Computed values

PBEsol run on (110) TaPd5Al4 surface (space group #123), 8.4 Å thick film finished: work function = 4.7 eV
r²SCAN+SOC run on (001) CaRhSn2 surface (space group #63), 7.5 Å thick film finished: work function = 4.0 eV
HSEsol run on (11-20) Sc2SbS surface (space group #160), 9.3 Å thick film finished: work function = 3.9 eV
vdW-DF-cx run on Nb3CN2 (space group P21), (110) surface, 8.8 Å film finished: work function = 3.4 eV
r2SCAN run on (001) Co4InO8 surface (space group #216), 8.1 Å thick film finished: work function = 5.7 eV
HISS run on (101) Rh2PdSi2 surface (space group #127), 10.3 Å thick film finished: work function = 4.8 eV
HSE06 run on Eu (space group P63/mmc), (10-10) surface, 9.9 Å film finished: work function = 2.9 eV [measured: Eu (A2 (bcc), Im-3m): work function = 2.54 eV (thermionic)]
r2SCAN run on Cr2AlC (chromium aluminum carbide) (space group #160), (11-20) surface plane, 4.2 Å thick film (remark: doubtful) finished: work function = 4.0 eV